Calculated properties

When ordered TiS0.5Se1.5 in P2/m is calculated with r2SCAN+rVV10 (remark: doubtful: it includes the strain energy of another functional's geometry), the relative energy E_rel (reference: Pmm2 ordering) is -5.969 meV atom⁻¹.

We ran HSE06 on AgGa3AsPSe2 in P2 (P2-ordered) and found that its relative energy E_rel (reference: Pmm2 ordering) is -1.626 meV atom⁻¹.

When GaInPAs in Ima2 is calculated with HSE06, the relative energy E_rel (reference: Pmm2 ordering) is 6.265 meV atom⁻¹.

We ran r2SCAN on CoRuNi2 in Pm (remark: doubtful: it includes the strain energy of another functional's geometry) and found that its relative energy E_rel (reference: Pmm2 ordering) is 3.363 meV atom⁻¹.

We ran PET-MAD-S 1.6 (machine-learned potential) on AlGaS2Te in Imm2 and found that its relative energy E_rel (reference: Pmm2 ordering) is -1.261 meV atom⁻¹.

When Cu4In3Bi in Cm is calculated with HSE06 (remark: doubtful: it includes the strain energy of another functional's geometry), the relative energy E_rel (reference: Pmm2 ordering) is -8.459 meV atom⁻¹.

We ran r2SCAN on Mg2HgZnSeTe3 in Pm and found that its relative energy E_rel (reference: Pmm2 ordering) is -21.87 meV atom⁻¹.

We ran HSE06 on CaSnCd2O4 in Aem2 (remark: doubtful: it includes the strain energy of another functional's geometry) and found that its relative energy E_rel (reference: Pmm2 ordering) is -7.020 meV atom⁻¹.

When Hf2CN in P4/mmm is calculated with revTPSS (remark: doubtful: it includes the strain energy of another functional's geometry), the relative energy E_rel (reference: Pmm2 ordering) is -1.169 meV atom⁻¹.

When MnFe3B4 in C2/c is calculated with MS-B86bl (remark: doubtful: it includes the strain energy of another functional's geometry), the relative energy E_rel (reference: Pmm2 ordering) is 4.869 meV atom⁻¹.

We ran PBEsol on BeZnSeTe in P2221 and found that its relative energy E_rel (reference: Pmm2 ordering) is -1.023 meV atom⁻¹.

We ran HSE06 on ordered In0.25Al0.75As in Pc and found that its relative energy E_rel (reference: Pmm2 ordering) is 0.947 meV atom⁻¹.

When ScCoBC in Pm (Pm ordering, 33% unlike pairs) is calculated with r2SCAN, the relative energy E_rel (reference: Pmm2 ordering) is -17.43 meV atom⁻¹.

We ran SCAN+rVV10 on Hg2Ge2SeS in P21/m (remark: doubtful: it includes the strain energy of another functional's geometry) and found that its relative energy E_rel (reference: Pmm2 ordering) is -5.343 meV atom⁻¹.

When YTiAu6 in P1 (P1 ordering, 67% unlike pairs) is calculated with WC (remark: doubtful: it includes the strain energy of another functional's geometry), the relative energy E_rel (reference: Pmm2 ordering) is 6.707 meV atom⁻¹.

We ran r2SCAN on In4P2BiSb in Pm (Pm ordering, 50% unlike pairs) and found that its relative energy E_rel (reference: Pmm2 ordering) is 0.565 meV atom⁻¹.

We ran PBE0 on ordered Zn0.75Hg0.25Se in Fmm2 (Amm2-ordered) (remark: doubtful: it includes the strain energy of another functional's geometry) and found that its relative energy E_rel (reference: Pmm2 ordering) is -2.988 meV atom⁻¹.

When Al2In2NPAs2 in Aem2 is calculated with r2SCAN, the relative energy E_rel (reference: Pmm2 ordering) is -44.90 meV atom⁻¹.

We ran optB88-vdW on AlGaSSe2 in Imm2 (remark: doubtful: it includes the strain energy of another functional's geometry) and found that its relative energy E_rel (reference: Pmm2 ordering) is 0.215 meV atom⁻¹.

We ran LDA on SiSSe in Pm and found that its relative energy E_rel (reference: Pmm2 ordering) is -3.882 meV atom⁻¹.

We ran HSE06 on Y2ScGaN4 in Pmmm and found that its relative energy E_rel (reference: Pmm2 ordering) is 71.70 meV atom⁻¹.

When Fe3PtPdNi7 in Fmmm (Fmmm ordering, 80% unlike pairs) is calculated with PET-OMat-S (machine-learned potential), the relative energy E_rel (reference: Pmm2 ordering) is -1.541 meV atom⁻¹.